Simulation summary

With LDA, we obtain for α-iron (remark: doubtful) a density of states within about 0.4 eV of the Fermi level of 0.988 states/eV per atom.
With GGA-PBE, we obtain for a Vac$_\text{Ti}$[0] center in SiTiY in P4/nmm (calculated in a cell of 24 atoms) a density of states within about 0.4 eV of the Fermi level of 1.143 states/eV per atom, a spin polarisation near the Fermi level of -5.99 % and a largest spin moment on one atom of 0.357 μB.